{"compound": "W3Sn", "space_group": "Pm-3n", "method": "HSE06", "electronic density of states near the Fermi level (within about 0.2 eV) [states/eV per atom]": 0.463}
{"compound": "ZrVP", "space_group": "I4/mmm", "method": "MGGAC", "calculated bandgap [eV]": 0.00}
{"compound": "PdAg", "space_group": "P-6m2", "method": "r2SCAN", "ρ(300 K) [uOhm cm]": 3.5}
{"compound": "Cs2KRbAu2P2", "space_group": "Pm", "method": "HISS+SOC", "calculated bandgap [eV]": 1.45}
{"compound": "Ba3NF3", "space_group": "P21/m", "method": "HSE06", "lattice parameter a [angstrom]": 7.628, "unit cell dimension b [angstrom]": 4.041, "unit-cell parameter c [angstrom]": 10.64, "crystallographic density D_x [g cm⁻³]": 4.998, "⟨d_NN⟩ [angstrom]": 2.657, "lattice angle β of the conventional cell [degrees]": 101.9}
{"compound": "TiCu2Ga", "space_group": "Fm-3m", "method": "r²SCAN+SOC", "electronic density of states near the Fermi level (within about 0.2 eV) [states/eV per atom]": 0.398, "Fermi-surface average of v_F [10⁵ m/s]": 5.249}
{"compound": "MnSi2", "space_group": "P6422", "method": "PBEsol", "compression modulus [GPa]": 207}
{"compound": "Li2CaLa3Co3Cu3", "space_group": "C2", "method": "r2SCAN", "crystallographic density D_x [g cm⁻³]": 5.709, "⟨d_NN⟩ [angstrom]": 2.536, "lattice parameter a [angstrom]": 8.236, "unit cell dimension b [angstrom]": 11.36, "unit-cell parameter c [angstrom]": 5.356, "lattice angle β of the conventional cell [degrees]": 103.4}
{"compound": "ScTiAu4Al2", "space_group": "P4/mmm", "method": "BLYP", "electronic density of states near the Fermi level (within about 0.2 eV) [states/eV per atom]": 0.386}
{"compound": "K2CoF2Br2", "space_group": "C2/m", "method": "r2SCAN", "magnetization M [μB per atom]": 0.43}
{"compound": "ScMg3AlO6", "space_group": "R3m", "method": "PBEsol", "elastic modulus C13 [GPa]": 95.57, "elastic modulus C33 [GPa]": 250.5, "elastic modulus C44 [GPa]": 55.05, "ν (Hill average)": 0.319, "longitudinal sound speed in the polycrystalline material [km s⁻¹]": 8.454, "polycrystalline shear wave velocity [km s⁻¹]": 4.355}
{"compound": "Ta2O5", "space_group": "C2/m", "system": "+2% biaxial strain in the (100) plane", "measured": "unstrained Ta2O5 (phase not stated): electronic permittivity 4.84 (refractive index squared), refractive index 2.24 (single crystal, at 514.5 nm)", "method": "r2SCAN", "min. optical phonon freq. at Γ (imag. as negative) [cm-1]": 108.5, "orientationally averaged electronic relative permittivity ε_r,∞": 3.498, "n_∞ (orientational average)": 1.870}